Simulation summary

DD-PBE0 on HSE06 geometries run on wurtzite AlN (P63mc), zirconium at the aluminum position adjacent to yttrium at the aluminum position, charge 0, spin 1/2, about Cs symmetry, nucleus: Al with 4 N at 1.84 to 1.90 Å, 5.59 Å from the atom with the most spin, mean of 2 alike (remark: rough, as it's sensitive to the k-mesh; the isotropic part lacks core polarization) finished: ²⁷Al isotropic hyperfine coupling constant = 4.08 MHz, ²⁷Al anisotropic hyperfine constant b (A∥ = a + 2b) = 0.25 MHz